DFT results

Q: What does HSE06 give for KAgC2 (P4/mmm) (-0.75% biaxial strain in the (110) plane)?
A: The lowest zone-center optical phonon frequency (negative if imaginary) is 66.76 1/cm.

Task: estimate the PBE0 result for Ca4OS3 (Pmn21) (shear strain of +3.6% between the [100] and [010] directions).
Answer: lowest zone-center optical phonon frequency (negative if imaginary) 48.04 1/cm

Q: What does HSEsol give for MnCo (Pmma) (ε_biax = +1% in the (001) plane, all other strains zero)?
A: The lowest zone-center optical phonon frequency (negative if imaginary) is 162.4 1/cm.

Task: estimate the HSE06 result for SrMg2Cu2 (I4/mmm).
Answer: lowest zone-center optical phonon frequency (negative if imaginary) 100.5 1/cm

Q: What does MACE-MPA-0 (machine-learned potential) give for TaVIn (Imma)?
A: The lowest zone-center optical phonon frequency (negative if imaginary) is -60.10 1/cm.

Task: estimate the HSE06 result for tungsten digermanide (WGe2) (I4/mmm) (+1% equibiaxial strain in (001)).
Answer: lowest zone-center optical phonon frequency (negative if imaginary) 157.9 1/cm

Task: estimate the r2SCAN+D3(BJ) result for KH2I (P21/m) (remark: doubtful).
Answer: lowest zone-center optical phonon frequency (negative if imaginary) -192.0 1/cm

Task: estimate the HSE06 result for PdAu2AgIn (P3m1).
Answer: lowest zone-center optical phonon frequency (negative if imaginary) 62.90 1/cm

Q: What does PET-MAD-S 1.6 (machine-learned potential) give for Pt2CuAl (Fm-3m)?
A: The lowest zone-center optical phonon frequency (negative if imaginary) is 110.0 1/cm.

Task: estimate the r2SCAN+D3(BJ)-ATM result for Sr3Ca3SnS8 (R-3m).
Answer: lowest zone-center optical phonon frequency (negative if imaginary) 73.83 1/cm, direction-averaged optical dielectric constant 4.540 and mean long-wavelength refractive index 2.131

Q: What does PBEsol give for SrPt5 (P6/mmm) (-1.2% biaxial strain in the (10-10) plane)?
A: The lowest zone-center optical phonon frequency (negative if imaginary) is 66.85 1/cm.

Q: What does PET-OMat-S (machine-learned potential) give for Hf3ZrCN3 (P3m1)?
A: The lowest zone-center optical phonon frequency (negative if imaginary) is 80.47 1/cm.

Task: estimate the PBEsol result for TaCdAg (P4/nmm).
Answer: lowest zone-center optical phonon frequency (negative if imaginary) 42.42 1/cm

Q: What does HSE06 give for NiCuAl2 (I-4m2)?
A: The lowest zone-center optical phonon frequency (negative if imaginary) is 164.5 1/cm.

Q: What does HSE03 give for ScNi4Ga (Cmmm)?
A: The lowest zone-center optical phonon frequency (negative if imaginary) is 79.85 1/cm.

Task: estimate the LDA result for aluminum monoselenide (AlSe) (R-3m) (cell parameters taken from AlTe).
Answer: lowest zone-center optical phonon frequency (negative if imaginary) 61.63 1/cm

Q: What does PET-OMat-S (machine-learned potential) give for AgIr7 (P4/mmm) (ε_biax = -1.5% in the (110) plane, all other strains zero)?
A: The lowest zone-center optical phonon frequency (negative if imaginary) is 52.84 1/cm.

Task: estimate the r2SCAN result for brownmillerite Sr2In2O5 (Ima2) (+2.4% equibiaxial strain in (100)).
Answer: lowest zone-center optical phonon frequency (negative if imaginary) 81.21 1/cm, direction-averaged optical dielectric constant 3.892 and mean long-wavelength refractive index 1.973

Q: What does r2SCAN give for BeZn4SeTe4 (Imm2)?
A: The lowest zone-center optical phonon frequency (negative if imaginary) is 47.81 1/cm, the direction-averaged optical dielectric constant is 7.433 and the mean long-wavelength refractive index is 2.726.

Task: estimate the EAM (force field) result for TiTaW2Mo4 (P4/mmm).
Answer: lowest zone-center optical phonon frequency (negative if imaginary) 114.6 1/cm

Q: What does MACE-MPA-0 (machine-learned potential) give for BaCo2B2 (I4/mmm)?
A: The lowest zone-center optical phonon frequency (negative if imaginary) is 87.03 1/cm.

Q: What does HSE06 give for TaTiN (P4/nmm)?
A: The lowest zone-center optical phonon frequency (negative if imaginary) is 113.3 1/cm.

Q: What does r2SCAN give for AgHg2InSe3S (Cm)?
A: The lowest zone-center optical phonon frequency (negative if imaginary) is 20.43 1/cm.

Task: estimate the MACE-MPA-0 (machine-learned potential) result for Mn4Fe3Ni (P4/mmm).
Answer: lowest zone-center optical phonon frequency (negative if imaginary) 107.9 1/cm

Q: What does r2SCAN give for Cd5Se3Te2 (Imm2) (+1.6% equibiaxial strain in (010))?
A: The lowest zone-center optical phonon frequency (negative if imaginary) is 30.16 1/cm.

Q: What does PBEsol give for Mg2AgGaTe4 (I-42m)?
A: The lowest zone-center optical phonon frequency (negative if imaginary) is 36.45 1/cm.

Q: What does PBEsol give for gallium oxide (Ga2O3) (Pbcn)?
A: The lowest zone-center optical phonon frequency (negative if imaginary) is 135.0 1/cm, the direction-averaged optical dielectric constant is 4.690 and the mean long-wavelength refractive index is 2.166.
In the lab, Ga2O3 (C2/m) shows an electronic permittivity of 3.72 (square of refractive index) and a refractive index of 1.93.

Task: estimate the PBEsol result for RuCuTi2 (Fm-3m).
Answer: lowest zone-center optical phonon frequency (negative if imaginary) 143.4 1/cm

Q: What does HSE06 give for ScZr5 (P-62m)?
A: The lowest zone-center optical phonon frequency (negative if imaginary) is 120.8 1/cm.

Q: What does PBEsol give for Zn2Hg2SeTe3 (P3m1) (-1.6% equibiaxial strain in (10-10))?
A: The lowest zone-center optical phonon frequency (negative if imaginary) is 18.24 1/cm.

Q: What does HSE06 give for BaNi3Zn2 (P6/mmm)?
A: The lowest zone-center optical phonon frequency (negative if imaginary) is 21.64 1/cm.

Task: estimate the LDA result for HgZnTe2 (I-42d).
Answer: lowest zone-center optical phonon frequency (negative if imaginary) 30.35 1/cm